{"compound": "ordered In0.5Ga0.5Sb", "space_group": "Pmn2_1, orthorhombic", "system": "Hg atom occupying an In lattice site (HgIn) (site 2 of 2), substituted fraction x = 1/8", "method": "DFT-LDA", "remark": "doubtful: it includes the strain energy of another functional's geometry", "substitution energy E_sub [eV]": 0.5}
{"compound": "Zr4NS", "space_group": "I4_1md, tetragonal", "method": "MACE-MPA-0 (machine-learned potential)", "volume per atom [Å^3/atom]": 19}
{"compound": "Cd2Rb2OSe2", "space_group": "C2/m, monoclinic", "system": "Sb atom occupying a Se lattice site (SbSe), substituted fraction x = 1/8", "method": "DFT (PBEsol)", "substitution energy E_sub [eV]": 2.3}
{"compound": "Pt2Mo", "space_group": "Cmcm, orthorhombic", "system": "neutral interstitial O atom (O_i), in the platinum-rich limit, using a cell of 36 atoms", "method": "r²SCAN+rVV10", "energy of formation [eV]": 1.3}
{"compound": "Al2Ta4CN", "space_group": "P-3m1, trigonal", "system": "O atom occupying a N lattice site (ON), substituted fraction x = 1/4", "method": "MACE-MPA-0 (machine-learned potential)", "substitution energy E_sub [eV]": -0.7}
{"compound": "Cu2RbI3(100) slab", "space_group": "Pnma, orthorhombic", "system": "slab thickness = 13.9 Å", "method": "hybrid DFT (HSE06)", "IP [eV]": 5.4}
{"compound": "Ti2MgO4", "space_group": "Cmcm, orthorhombic", "method": "AM05+U", "DOS near EF (about ±0.4 eV) [states/eV per atom]": 0.418}
{"compound": "CdHg5Se2Te4", "space_group": "Cm", "method": "DFT (PBEsol)", "length of lattice vector a [Å]": 14.96, "cell length b [Å]": 4.521, "lattice constant c [Å]": 12.72}